Relaxed structures from a DFT study of the etch step (*O)SiCl3 + HCl(g) → *OH + SiCl4(g) (HCl breaking the last Si-O back bond; once the site has reacted with 2 HCl) on α-cristobalite SiO2(101) with 4.9 single silanols per nm²

They can include metastable forms, forms that only their symmetry keeps from distorting, and reference structures, such as a clean host or a free molecule. Many lattices were held, and may come from another functional. Learned potentials proposed many of the starting structures, and made any amorphous part.

A slab (4 Cl, 18 H, 63 O and 32 Si atoms), relaxed in r2SCAN+rVV10 with the first 40 atoms held:
117
Lattice="12.8567 0 0 -2.0524 12.6918 0 0 0 25" pbc="T T F"
H 7.08 2.814 6
H 3.353 5.987 6
H -0.375 9.16 6
H 8.755 12.333 6
H 1.73 0.184 6.474
H 10.859 3.357 6.474
H 7.132 6.53 6.474
H 3.405 9.703 6.474
O 5.86 1.102 7.332
O 2.133 4.275 7.332
O 11.262 7.448 7.332
O 7.535 10.621 7.332
Si 6.589 2.542 7.355
Si 2.862 5.715 7.355
Si -0.866 8.888 7.355
Si 8.264 12.061 7.355
Si 2.254 0.295 7.843
O 9.267 0.518 7.774
Si 11.383 3.467 7.843
O 5.539 3.691 7.774
Si 7.656 6.64 7.843
O 1.812 6.864 7.774
Si 3.929 9.813 7.843
O 10.941 10.037 7.774
O 0 2.816 7.898
O 9.129 5.989 7.898
O 5.402 9.162 7.898
O 1.675 12.335 7.898
Si 5.232 0.017 8.345
O 2.383 1.84 8.29
Si 1.505 3.19 8.345
O 11.512 5.013 8.29
Si 10.634 6.363 8.345
O 7.785 8.186 8.29
Si 6.907 9.536 8.345
O 4.058 11.358 8.29
O 7.806 2.577 8.414
O 4.078 5.75 8.414
O 0.351 8.923 8.414
O 9.481 12.096 8.414
Si 10.776 11.237 8.849
Si 9.105 1.72 8.853
O 10.408 2.673 8.875
Si 5.371 4.891 8.851
O 6.68 5.842 8.865
Si 1.652 8.063 8.851
O 2.952 9.026 8.863
O -0.773 12.188 8.864
O 1.55 3.944 9.761
O 10.672 7.005 9.826
O 6.972 10.151 9.828
O 5.254 0.593 9.871
O 5.149 4.291 10.333
O 1.479 7.469 10.339
O 10.526 10.677 10.34
O 8.916 1.133 10.369
H 5.487 11.938 10.858
O 0.372 2.144 11.154
Si 0.956 3.653 11.221
Si 4.549 0.393 11.326
O 9.173 5.425 11.269
Si 10.029 6.8 11.29
Si 6.284 9.948 11.274
O 1.656 11.698 11.266
O 5.496 8.546 11.352
O 5.24 11.197 11.431
O -0.17 4.744 11.604
O 9.042 8.035 11.619
O 3.592 1.65 11.665
Si 9.588 1.425 11.823
Si 5.709 4.494 11.839
Si 11.087 10.846 11.849
O 11.087 0.867 11.903
Si 1.971 7.665 11.871
O 7.178 3.833 11.96
O -0.341 10.109 11.961
O 3.445 7.05 12.099
O 9.609 2.99 12.194
O 5.849 6.064 12.186
O 2.073 9.237 12.247
O -1.537 12.402 12.231
Si 12.63 1.143 12.281
O 2.157 3.793 12.282
Si 8.677 4.308 12.32
Si 1.167 10.57 12.325
O 11.19 6.752 12.412
Si 4.984 7.416 12.409
O 7.451 10.02 12.389
H 4.262 12.338 12.445
O 5.647 0.356 12.538
Si 3.372 2.841 12.754
Si -0.346 5.875 12.766
O 0.917 6.887 12.811
Si 8.766 9.149 12.764
O 8.721 0.591 12.921
O 4.722 3.725 12.867
O 10.039 10.144 12.859
O -0.058 1.867 13.729
O 8.802 4.977 13.797
O 1.272 11.258 13.789
O 5.14 7.958 13.925
H 0.853 1.899 14.075
O 2.824 2.269 14.17
O -0.544 5.171 14.206
H 6.036 8.124 14.246
O 8.402 8.433 14.178
H -0.398 4.219 14.253
H 5.225 0.38 14.374
H 8.85 7.604 14.383
Si 8.833 0.166 14.469
H 8.851 4.381 14.549
H 1.417 10.712 14.565
H 3.398 1.724 14.736
Cl 5.533 11.311 14.825
Cl 8.644 12.297 14.997
Cl 4.939 0.603 15.635
Cl 8.308 1.78 15.597

A slab (4 Cl, 18 H, 63 O and 32 Si atoms), relaxed in r2SCAN+rVV10 with the first 40 atoms held:
117
Lattice="12.8567 0 0 -2.0524 12.6918 0 0 0 25" pbc="T T F"
H 7.08 2.814 6
H 3.353 5.987 6
H -0.375 9.16 6
H 8.755 12.333 6
H 1.73 0.184 6.474
H 10.859 3.357 6.474
H 7.132 6.53 6.474
H 3.405 9.703 6.474
O 5.86 1.102 7.332
O 2.133 4.275 7.332
O 11.262 7.448 7.332
O 7.535 10.621 7.332
Si 6.589 2.542 7.355
Si 2.862 5.715 7.355
Si -0.866 8.888 7.355
Si 8.264 12.061 7.355
Si 2.254 0.295 7.843
O 9.267 0.518 7.774
Si 11.383 3.467 7.843
O 5.539 3.691 7.774
Si 7.656 6.64 7.843
O 1.812 6.864 7.774
Si 3.929 9.813 7.843
O 10.941 10.037 7.774
O 0 2.816 7.898
O 9.129 5.989 7.898
O 5.402 9.162 7.898
O 1.675 12.335 7.898
Si 5.232 0.017 8.345
O 2.383 1.84 8.29
Si 1.505 3.19 8.345
O 11.512 5.013 8.29
Si 10.634 6.363 8.345
O 7.785 8.186 8.29
Si 6.907 9.536 8.345
O 4.058 11.358 8.29
O 7.806 2.577 8.414
O 4.078 5.75 8.414
O 0.351 8.923 8.414
O 9.481 12.096 8.414
Si 5.372 4.894 8.845
Si 9.102 1.723 8.851
O 10.411 2.665 8.876
O 6.681 5.84 8.864
Si 1.65 8.063 8.854
O 2.951 9.028 8.862
Si 10.778 11.235 8.857
O -0.771 12.188 8.864
O 5.293 0.608 9.85
O 1.542 3.847 9.816
O 10.7 7.018 9.816
O 6.973 10.17 9.82
O 5.121 4.302 10.321
O 1.475 7.482 10.346
O 8.868 1.174 10.381
O 10.551 10.683 10.355
H 5.28 11.756 10.735
O 0.152 2.153 11.22
O 9.155 5.48 11.238
Si 4.652 0.415 11.327
Si 0.909 3.587 11.276
Si 10.049 6.827 11.276
O 5.522 8.5 11.277
Si 6.309 9.903 11.269
O 1.776 11.718 11.343
O 5.253 11.136 11.475
O -0.13 4.767 11.634
O 9.079 8.071 11.592
O 3.711 1.667 11.665
Si 9.49 1.528 11.835
Si 5.696 4.52 11.816
O 7.166 3.844 11.881
Si 1.977 7.681 11.877
Si 11.074 10.876 11.88
O -0.314 10.221 12.02
O 10.9 0.829 12.055
O 9.62 3.09 12.149
O 3.452 7.057 12.079
O 5.872 6.079 12.179
Si 8.637 4.381 12.291
O 2.075 9.249 12.258
O -1.646 12.439 12.264
O 5.877 0.371 12.424
Si 12.464 1.141 12.368
O 2.081 3.592 12.384
O 11.2 6.749 12.403
Si 4.994 7.424 12.38
O 7.445 9.963 12.399
Si 1.213 10.607 12.384
H 4.21 12.161 12.461
H 7.39 0.957 12.694
Si 3.424 2.8 12.797
O 4.681 3.811 12.846
Si -0.325 5.898 12.79
O 0.93 6.918 12.832
Si 8.781 9.132 12.782
O 10.043 10.14 12.881
O 8.371 0.92 12.97
O -0.236 1.848 13.816
O 8.721 5.048 13.765
O 5.137 8.018 13.874
O 1.378 11.279 13.851
H 0.632 1.826 14.241
O 3.1 2.142 14.24
H 6.022 8.186 14.221
O 8.439 8.368 14.17
H 12.054 4.336 14.319
O -0.465 5.235 14.252
H 8.833 7.501 14.321
H 8.459 4.475 14.501
H 1.367 10.712 14.626
H 3.801 1.651 14.683
Cl 8.003 12.174 14.717
Si 8.466 0.889 14.823
Cl 6.853 2.4 14.778
Cl 5.105 12.197 15.631
Cl 9.704 2.306 15.727

A slab (4 Cl, 18 H, 63 O and 32 Si atoms), relaxed in r2SCAN+rVV10 with the first 40 atoms held:
117
Lattice="12.8567 0 0 -2.0524 12.6918 0 0 0 25" pbc="T T F"
H 7.08 2.814 6
H 3.353 5.987 6
H -0.375 9.16 6
H 8.755 12.333 6
H 1.73 0.184 6.474
H 10.859 3.357 6.474
H 7.132 6.53 6.474
H 3.405 9.703 6.474
O 5.86 1.102 7.332
O 2.133 4.275 7.332
O 11.262 7.448 7.332
O 7.535 10.621 7.332
Si 6.589 2.542 7.355
Si 2.862 5.715 7.355
Si -0.866 8.888 7.355
Si 8.264 12.061 7.355
Si 2.254 0.295 7.843
O 9.267 0.518 7.774
Si 11.383 3.467 7.843
O 5.539 3.691 7.774
Si 7.656 6.64 7.843
O 1.812 6.864 7.774
Si 3.929 9.813 7.843
O 10.941 10.037 7.774
O 0 2.816 7.898
O 9.129 5.989 7.898
O 5.402 9.162 7.898
O 1.675 12.335 7.898
Si 5.232 0.017 8.345
O 2.383 1.84 8.29
Si 1.505 3.19 8.345
O 11.512 5.013 8.29
Si 10.634 6.363 8.345
O 7.785 8.186 8.29
Si 6.907 9.536 8.345
O 4.058 11.358 8.29
O 7.806 2.577 8.414
O 4.078 5.75 8.414
O 0.351 8.923 8.414
O 9.481 12.096 8.414
Si 9.096 1.723 8.844
Si 5.373 4.894 8.843
O 10.41 2.66 8.877
O 6.681 5.842 8.862
Si 1.651 8.063 8.855
O 2.95 9.028 8.862
Si 10.778 11.235 8.86
O -0.771 12.188 8.864
O 5.294 0.61 9.85
O 1.558 3.818 9.83
O 10.709 7.024 9.813
O 6.992 10.171 9.819
O 5.139 4.296 10.316
O 1.479 7.476 10.345
O 8.806 1.174 10.363
O 10.554 10.693 10.364
H 5.337 11.781 10.732
O 9.212 5.441 11.223
Si 4.674 0.427 11.338
O 0.188 2.147 11.284
Si 0.955 3.574 11.307
Si 10.073 6.809 11.276
O 5.514 8.523 11.266
Si 6.329 9.907 11.268
O 1.799 11.73 11.367
O 5.296 11.159 11.471
O -0.082 4.764 11.644
O 9.072 8.028 11.602
O 3.758 1.688 11.695
Si 9.477 1.496 11.797
Si 5.73 4.534 11.803
O 10.881 0.758 11.895
O 7.197 3.849 11.874
Si 1.989 7.68 11.874
Si 11.073 10.872 11.892
O -0.305 10.242 12.019
O 5.909 6.101 12.132
O 3.467 7.06 12.071
O 9.634 3.046 12.159
O 2.079 9.251 12.244
Si 8.675 4.359 12.285
O -1.692 12.427 12.323
O 5.921 0.358 12.417
Si 12.405 1.124 12.357
O 2.121 3.584 12.421
O 11.231 6.755 12.396
Si 5.011 7.428 12.362
O 7.461 9.946 12.404
Si 1.224 10.612 12.393
H 4.244 12.14 12.421
H 7.384 0.906 12.691
Si 3.479 2.815 12.84
O 4.721 3.852 12.849
Si -0.305 5.892 12.794
O 0.95 6.915 12.839
Si 8.788 9.099 12.785
O 10.059 10.094 12.882
O 8.38 0.895 12.964
O 8.76 5.049 13.748
O 12.448 1.891 13.784
O 5.173 8.004 13.861
O 1.395 11.264 13.865
O -0.527 5.213 14.239
H 6.065 8.134 14.208
O 8.439 8.343 14.177
O 3.26 2.177 14.3
H -0.399 4.26 14.312
H 8.827 7.471 14.325
H 11.983 1.465 14.518
H 8.61 4.475 14.512
H 1.265 10.72 14.644
H 4.031 1.8 14.739
Cl 8.151 12.288 14.679
Si 8.497 0.912 14.793
Cl 6.843 2.345 14.785
Cl 5.263 12.139 15.626
Cl 9.692 2.374 15.717

A slab (4 Cl, 18 H, 63 O and 32 Si atoms), relaxed in r2SCAN+rVV10 with the first 40 atoms held:
117
Lattice="12.8567 0 0 -2.0524 12.6918 0 0 0 25" pbc="T T F"
H 7.08 2.814 6
H 3.353 5.987 6
H -0.375 9.16 6
H 8.755 12.333 6
H 1.73 0.184 6.474
H 10.859 3.357 6.474
H 7.132 6.53 6.474
H 3.405 9.703 6.474
O 5.86 1.102 7.332
O 2.133 4.275 7.332
O 11.262 7.448 7.332
O 7.535 10.621 7.332
Si 6.589 2.542 7.355
Si 2.862 5.715 7.355
Si -0.866 8.888 7.355
Si 8.264 12.061 7.355
Si 2.254 0.295 7.843
O 9.267 0.518 7.774
Si 11.383 3.467 7.843
O 5.539 3.691 7.774
Si 7.656 6.64 7.843
O 1.812 6.864 7.774
Si 3.929 9.813 7.843
O 10.941 10.037 7.774
O 0 2.816 7.898
O 9.129 5.989 7.898
O 5.402 9.162 7.898
O 1.675 12.335 7.898
Si 5.232 0.017 8.345
O 2.383 1.84 8.29
Si 1.505 3.19 8.345
O 11.512 5.013 8.29
Si 10.634 6.363 8.345
O 7.785 8.186 8.29
Si 6.907 9.536 8.345
O 4.058 11.358 8.29
O 7.806 2.577 8.414
O 4.078 5.75 8.414
O 0.351 8.923 8.414
O 9.481 12.096 8.414
Si 9.1 1.718 8.845
O 10.409 2.666 8.868
Si 5.38 4.892 8.851
O 6.678 5.852 8.861
Si 1.65 8.065 8.856
O 2.953 9.022 8.864
Si 10.777 11.239 8.855
O -0.772 12.19 8.865
O 5.267 0.613 9.849
O 1.543 3.823 9.828
O 10.673 7.049 9.804
O 6.962 10.15 9.831
O 8.846 1.117 10.332
O 5.218 4.295 10.34
O 1.456 7.503 10.359
O 10.547 10.706 10.362
H 5.506 12.024 10.937
O 9.101 5.497 11.188
Si 9.97 6.856 11.238
Si 4.575 0.446 11.302
O 0.118 2.208 11.313
Si 0.909 3.62 11.295
O 5.401 8.606 11.334
Si 6.236 9.983 11.264
O 1.677 11.752 11.306
O 5.207 11.237 11.418
O 3.618 1.712 11.581
O -0.119 4.835 11.586
O 8.995 8.096 11.564
Si 9.42 1.477 11.819
Si 5.705 4.56 11.865
Si 1.921 7.72 11.898
Si 11.025 10.909 11.897
O 10.848 0.753 11.993
O 9.644 3.074 11.968
O 7.178 3.938 12.131
O 3.384 7.095 12.147
O -0.374 10.246 12.085
O 5.811 6.143 12.16
Si 8.727 4.366 12.289
O 2.012 9.29 12.28
O -1.703 12.465 12.321
Si 12.366 1.154 12.373
O 2.067 3.66 12.42
O 11.123 6.797 12.374
Si 4.931 7.477 12.408
O 7.379 10.023 12.405
Si 1.16 10.658 12.379
O 5.695 0.447 12.49
H 4.161 12.311 12.507
Si -0.404 5.946 12.73
Si 8.703 9.164 12.749
Si 3.4 2.8 12.773
O 4.656 3.821 12.839
O 0.852 6.958 12.849
O 8.416 0.897 12.936
H 7.472 1.117 12.872
O 9.974 10.159 12.873
O 12.463 1.895 13.822
O 9.012 4.941 13.785
O 1.355 11.364 13.838
O 5.108 8.02 13.921
H 9.939 4.934 14.072
O -0.774 5.207 14.137
O 8.355 8.4 14.144
O 3.173 2.073 14.197
H 6.008 8.191 14.231
H 3.493 1.17 14.296
H -0.331 4.369 14.321
H 8.752 7.536 14.304
H 12.161 1.4 14.589
H 1.314 10.805 14.618
Cl 5.21 11.26 15.071
Cl 8.434 12.011 15.17
Cl 8.241 1.575 16.131
Si 6.631 12.3 16.061
Cl 6.748 11.587 17.952

A slab (4 Cl, 18 H, 63 O and 32 Si atoms), relaxed in r2SCAN+rVV10 with the first 40 atoms held:
117
Lattice="12.8567 0 0 -2.0524 12.6918 0 0 0 25" pbc="T T F"
H 7.08 2.814 6
H 3.353 5.987 6
H -0.375 9.16 6
H 8.755 12.333 6
H 1.73 0.184 6.474
H 10.859 3.357 6.474
H 7.132 6.53 6.474
H 3.405 9.703 6.474
O 5.86 1.102 7.332
O 2.133 4.275 7.332
O 11.262 7.448 7.332
O 7.535 10.621 7.332
Si 6.589 2.542 7.355
Si 2.862 5.715 7.355
Si -0.866 8.888 7.355
Si 8.264 12.061 7.355
Si 2.254 0.295 7.843
O 9.267 0.518 7.774
Si 11.383 3.467 7.843
O 5.539 3.691 7.774
Si 7.656 6.64 7.843
O 1.812 6.864 7.774
Si 3.929 9.813 7.843
O 10.941 10.037 7.774
O 0 2.816 7.898
O 9.129 5.989 7.898
O 5.402 9.162 7.898
O 1.675 12.335 7.898
Si 5.232 0.017 8.345
O 2.383 1.84 8.29
Si 1.505 3.19 8.345
O 11.512 5.013 8.29
Si 10.634 6.363 8.345
O 7.785 8.186 8.29
Si 6.907 9.536 8.345
O 4.058 11.358 8.29
O 7.806 2.577 8.414
O 4.078 5.75 8.414
O 0.351 8.923 8.414
O 9.481 12.096 8.414
Si 9.105 1.718 8.854
O 10.408 2.671 8.869
Si 5.379 4.893 8.85
O 6.678 5.852 8.862
Si 1.651 8.064 8.852
O 2.954 9.021 8.865
Si 10.777 11.237 8.852
O -0.775 12.191 8.863
O 1.543 3.88 9.802
O 10.66 7.054 9.803
O 6.946 10.162 9.826
O 5.255 0.604 9.851
O 5.204 4.304 10.343
O 1.465 7.475 10.345
O 10.541 10.671 10.345
O 8.916 1.133 10.367
H 5.428 12.048 10.943
O 0.139 2.219 11.215
O 9.087 5.515 11.198
Si 9.952 6.881 11.236
Si 4.497 0.454 11.279
Si 0.88 3.658 11.25
O 5.401 8.614 11.335
Si 6.212 10.012 11.255
O 1.58 11.77 11.266
O 5.164 11.246 11.416
O 3.538 1.744 11.493
O -0.167 4.849 11.566
O 8.981 8.128 11.557
Si 9.487 1.508 11.848
Si 5.68 4.553 11.872
Si 1.904 7.73 11.885
Si 11.036 10.895 11.872
O 10.933 0.856 12.103
O 9.614 3.099 12.055
O 7.159 3.967 12.137
O -0.386 10.198 12.082
O 5.774 6.138 12.187
O 3.369 7.112 12.178
O 2.023 9.307 12.203
O -1.628 12.465 12.204
Si 8.698 4.409 12.317
Si 12.495 1.173 12.353
O 2.032 3.712 12.386
O 11.103 6.83 12.372
Si 4.917 7.486 12.392
O 7.359 10.067 12.391
Si 1.142 10.655 12.362
O 5.542 0.505 12.511
H 4.09 12.436 12.57
Si 3.344 2.811 12.702
Si -0.43 5.964 12.718
Si 8.686 9.208 12.734
O 4.627 3.79 12.831
O 0.834 6.966 12.83
O 8.449 0.861 12.913
O 9.949 10.21 12.86
O -0.101 1.836 13.815
O 8.972 5.013 13.801
O 1.35 11.299 13.835
O 5.123 8.053 13.915
H 0.815 1.791 14.135
O 2.986 2.043 14.093
H 9.894 4.995 14.105
O -0.809 5.226 14.121
O 8.301 8.443 14.12
H 6.032 8.237 14.201
H 3.513 1.264 14.313
H -0.372 4.391 14.326
H 8.752 7.617 14.33
Si 8.195 0.727 14.499
H 1.751 10.717 14.499
H 3.805 8.614 14.918
Cl 5.264 11.63 14.873
Cl 6.989 2.211 15.147
Cl 9.96 0.823 15.483
Cl 2.781 8.958 15.667

A slab (4 Cl, 18 H, 63 O and 32 Si atoms), relaxed in r2SCAN+rVV10 with the first 40 atoms held:
117
Lattice="12.8567 0 0 -2.0524 12.6918 0 0 0 25" pbc="T T F"
H 7.08 2.814 6
H 3.353 5.987 6
H -0.375 9.16 6
H 8.755 12.333 6
H 1.73 0.184 6.474
H 10.859 3.357 6.474
H 7.132 6.53 6.474
H 3.405 9.703 6.474
O 5.86 1.102 7.332
O 2.133 4.275 7.332
O 11.262 7.448 7.332
O 7.535 10.621 7.332
Si 6.589 2.542 7.355
Si 2.862 5.715 7.355
Si -0.866 8.888 7.355
Si 8.264 12.061 7.355
Si 2.254 0.295 7.843
O 9.267 0.518 7.774
Si 11.383 3.467 7.843
O 5.539 3.691 7.774
Si 7.656 6.64 7.843
O 1.812 6.864 7.774
Si 3.929 9.813 7.843
O 10.941 10.037 7.774
O 0 2.816 7.898
O 9.129 5.989 7.898
O 5.402 9.162 7.898
O 1.675 12.335 7.898
Si 5.232 0.017 8.345
O 2.383 1.84 8.29
Si 1.505 3.19 8.345
O 11.512 5.013 8.29
Si 10.634 6.363 8.345
O 7.785 8.186 8.29
Si 6.907 9.536 8.345
O 4.058 11.358 8.29
O 7.806 2.577 8.414
O 4.078 5.75 8.414
O 0.351 8.923 8.414
O 9.481 12.096 8.414
Si 9.099 1.717 8.848
Si 5.382 4.896 8.843
O 10.408 2.664 8.872
O 6.68 5.854 8.861
Si 1.65 8.063 8.856
O 2.953 9.021 8.863
Si 10.778 11.239 8.853
O -0.774 12.191 8.865
O 1.571 3.843 9.824
O 10.669 7.054 9.802
O 6.96 10.161 9.824
O 5.254 0.599 9.854
O 8.846 1.126 10.349
O 5.23 4.292 10.328
O 1.464 7.472 10.348
O 10.542 10.702 10.358
H 5.473 12.045 10.873
O 0.122 2.198 11.209
O 9.157 5.474 11.204
Si 9.99 6.86 11.247
Si 4.531 0.427 11.298
Si 0.905 3.613 11.272
O 5.389 8.639 11.334
Si 6.228 10.013 11.257
O 1.627 11.74 11.297
O 5.215 11.279 11.406
O 3.571 1.716 11.539
O -0.116 4.822 11.589
O 9.003 8.09 11.585
Si 9.469 1.459 11.815
Si 5.733 4.589 11.838
O 10.906 0.752 11.938
Si 1.937 7.717 11.883
Si 11.033 10.899 11.888
O 9.635 3.042 12.051
O 7.195 3.967 12.126
O 5.83 6.169 12.123
O 3.401 7.089 12.139
O -0.385 10.207 12.083
O 2.036 9.292 12.204
Si 12.427 1.153 12.313
Si 8.743 4.371 12.317
O -1.645 12.463 12.289
O 2.033 3.605 12.445
O 11.155 6.817 12.368
Si 4.941 7.496 12.4
O 7.378 10.044 12.391
Si 1.15 10.628 12.389
O 5.6 0.485 12.51
H 4.169 12.429 12.519
Si 3.422 2.825 12.707
Si -0.385 5.947 12.729
Si 8.699 9.183 12.748
O 4.663 3.848 12.798
O 0.88 6.945 12.841
O 8.477 0.818 12.925
O 9.959 10.191 12.869
O -0.306 1.929 13.735
O 9.023 4.954 13.807
O 5.136 8.014 13.917
O 1.37 11.166 13.894
H 9.949 4.959 14.097
O -0.769 5.202 14.129
O 8.333 8.439 14.148
O 3.345 2.093 14.185
H 6.037 8.189 14.218
H -0.379 4.332 14.281
H 8.785 7.617 14.365
H 0.65 11.575 14.39
Si 8.197 0.634 14.496
H -0.063 1.404 14.513
H 4.208 1.759 14.473
Cl 5.261 11.542 14.827
H 2.291 1.214 15.024
Cl 6.997 2.127 15.167
Cl 9.944 0.711 15.526
Cl 1.531 0.388 15.759

A slab (4 Cl, 18 H, 63 O and 32 Si atoms), relaxed in r2SCAN+rVV10 with the first 40 atoms held:
117
Lattice="12.8567 0 0 -2.0524 12.6918 0 0 0 25" pbc="T T F"
H 7.08 2.814 6
H 3.353 5.987 6
H -0.375 9.16 6
H 8.755 12.333 6
H 1.73 0.184 6.474
H 10.859 3.357 6.474
H 7.132 6.53 6.474
H 3.405 9.703 6.474
O 5.86 1.102 7.332
O 2.133 4.275 7.332
O 11.262 7.448 7.332
O 7.535 10.621 7.332
Si 6.589 2.542 7.355
Si 2.862 5.715 7.355
Si -0.866 8.888 7.355
Si 8.264 12.061 7.355
Si 2.254 0.295 7.843
O 9.267 0.518 7.774
Si 11.383 3.467 7.843
O 5.539 3.691 7.774
Si 7.656 6.64 7.843
O 1.812 6.864 7.774
Si 3.929 9.813 7.843
O 10.941 10.037 7.774
O 0 2.816 7.898
O 9.129 5.989 7.898
O 5.402 9.162 7.898
O 1.675 12.335 7.898
Si 5.232 0.017 8.345
O 2.383 1.84 8.29
Si 1.505 3.19 8.345
O 11.512 5.013 8.29
Si 10.634 6.363 8.345
O 7.785 8.186 8.29
Si 6.907 9.536 8.345
O 4.058 11.358 8.29
O 7.806 2.577 8.414
O 4.078 5.75 8.414
O 0.351 8.923 8.414
O 9.481 12.096 8.414
Si 10.775 11.234 8.842
Si 9.107 1.718 8.856
O 10.41 2.672 8.87
Si 5.379 4.892 8.853
O 6.679 5.849 8.862
Si 1.652 8.068 8.857
O 2.955 9.022 8.862
O -0.779 12.191 8.866
O 5.266 0.62 9.844
O 1.525 3.871 9.81
O 10.658 7.052 9.803
O 6.946 10.159 9.827
O 5.202 4.296 10.342
O 10.517 10.617 10.307
O 8.941 1.13 10.373
O 1.468 7.52 10.366
H 5.438 12.033 10.925
O 9.108 5.494 11.199
Si 9.947 6.876 11.234
O 1.62 11.741 11.217
Si 4.505 0.443 11.265
O 0.126 2.26 11.296
Si 0.885 3.69 11.274
O 5.414 8.602 11.342
Si 6.213 10.001 11.259
O 5.168 11.24 11.409
O 3.527 1.719 11.49
O -0.139 4.894 11.6
O 8.961 8.11 11.558
Si 11.024 10.853 11.821
Si 9.495 1.494 11.864
Si 5.683 4.549 11.871
Si 1.926 7.779 11.904
O -0.393 10.159 12.024
O 9.619 3.083 12.079
O 7.165 3.961 12.129
O -1.622 12.433 12.085
O 10.942 0.845 12.15
O 5.761 6.126 12.19
O 3.376 7.138 12.182
Si 12.514 1.128 12.348
Si 8.702 4.398 12.322
O 2.027 9.351 12.263
Si 1.109 10.681 12.336
O 2.054 3.723 12.392
O 11.099 6.847 12.371
Si 4.929 7.494 12.433
O 7.365 10.067 12.393
O 5.537 0.485 12.509
H 4.093 12.422 12.557
Si 3.354 2.797 12.691
Si -0.416 6.025 12.734
Si 8.683 9.197 12.735
O 4.646 3.756 12.829
O 0.845 7.023 12.848
O 9.952 10.198 12.835
O 8.455 0.831 12.914
O 8.967 5.013 13.804
O 1.201 11.442 13.768
O 0.013 1.607 13.877
O 5.14 8.043 13.937
H 0.957 1.82 14.02
O 2.959 2.025 14.076
H 9.88 4.979 14.126
O 8.338 8.448 14.135
O -0.799 5.332 14.16
H 6.045 8.216 14.229
H 3.435 1.204 14.264
H 8.772 7.609 14.327
H 0.499 11.288 14.417
Si 8.192 0.647 14.494
H -0.161 4.755 14.589
Cl 5.243 11.555 14.813
H 0.208 0.104 14.962
Cl 7.02 2.141 15.178
Cl 9.959 0.687 15.489
Cl -1.464 11.76 15.662

A slab (4 Cl, 18 H, 63 O and 32 Si atoms), relaxed in r2SCAN+rVV10 with the first 40 atoms held:
117
Lattice="12.8567 0 0 -2.0524 12.6918 0 0 0 25" pbc="T T F"
H 7.08 2.814 6
H 3.353 5.987 6
H -0.375 9.16 6
H 8.755 12.333 6
H 1.73 0.184 6.474
H 10.859 3.357 6.474
H 7.132 6.53 6.474
H 3.405 9.703 6.474
O 5.86 1.102 7.332
O 2.133 4.275 7.332
O 11.262 7.448 7.332
O 7.535 10.621 7.332
Si 6.589 2.542 7.355
Si 2.862 5.715 7.355
Si -0.866 8.888 7.355
Si 8.264 12.061 7.355
Si 2.254 0.295 7.843
O 9.267 0.518 7.774
Si 11.383 3.467 7.843
O 5.539 3.691 7.774
Si 7.656 6.64 7.843
O 1.812 6.864 7.774
Si 3.929 9.813 7.843
O 10.941 10.037 7.774
O 0 2.816 7.898
O 9.129 5.989 7.898
O 5.402 9.162 7.898
O 1.675 12.335 7.898
Si 5.232 0.017 8.345
O 2.383 1.84 8.29
Si 1.505 3.19 8.345
O 11.512 5.013 8.29
Si 10.634 6.363 8.345
O 7.785 8.186 8.29
Si 6.907 9.536 8.345
O 4.058 11.358 8.29
O 7.806 2.577 8.414
O 4.078 5.75 8.414
O 0.351 8.923 8.414
O 9.481 12.096 8.414
Si 5.373 4.892 8.849
Si 1.653 8.062 8.849
Si 10.778 11.238 8.849
Si 9.106 1.72 8.853
O 10.409 2.673 8.873
O 6.681 5.842 8.865
O 2.951 9.027 8.864
O -0.772 12.188 8.865
O 1.549 3.922 9.775
O 10.671 7.01 9.825
O 6.97 10.156 9.827
O 5.241 0.596 9.862
O 5.149 4.292 10.33
O 1.479 7.462 10.335
O 10.542 10.68 10.345
O 8.921 1.139 10.369
H 5.45 11.964 10.882
O 0.289 2.176 11.184
Si 0.933 3.662 11.233
Si 4.558 0.453 11.332
O 9.16 5.456 11.283
Si 10.024 6.825 11.289
O 5.481 8.561 11.343
Si 6.265 9.967 11.268
O 5.21 11.2 11.427
O 1.668 11.75 11.361
O 3.572 1.706 11.607
O -0.167 4.789 11.591
O 9.048 8.072 11.607
Si 9.551 1.444 11.839
Si 5.702 4.511 11.835
Si 1.97 7.679 11.864
Si 11.071 10.875 11.861
O 11.036 0.853 11.98
O 7.169 3.848 11.97
O -0.353 10.143 12.022
O 3.439 7.063 12.11
O 9.605 3.016 12.185
O 5.849 6.084 12.169
O 2.072 9.258 12.206
O -1.555 12.433 12.231
Si 12.584 1.159 12.314
O 2.115 3.776 12.321
Si 8.666 4.33 12.325
Si 1.168 10.582 12.346
O 11.184 6.78 12.413
Si 4.982 7.432 12.404
O 7.427 10.034 12.392
O 5.651 0.496 12.523
H 4.237 12.456 12.522
Si 3.37 2.851 12.747
Si -0.347 5.907 12.764
O 0.907 6.931 12.818
Si 8.748 9.173 12.76
O 8.619 0.652 12.91
O 4.699 3.766 12.861
O 10.01 10.186 12.869
O -0.088 1.859 13.771
O 8.795 4.996 13.803
O 5.148 7.968 13.921
O 1.273 11.149 13.888
H 0.824 1.903 14.108
O 2.888 2.23 14.164
H -0.508 4.233 14.229
O -0.519 5.197 14.203
H 6.044 8.157 14.23
O 8.397 8.437 14.167
H 8.831 7.596 14.35
Si 8.562 0.308 14.479
H 8.701 4.409 14.561
H 0.874 10.576 14.553
H 3.492 1.739 14.745
Cl 5.325 11.396 14.785
H 2.111 12.231 15.015
Cl 8.349 12.593 15.209
Cl 7.807 1.927 15.458
Cl 4.427 0.272 16.07
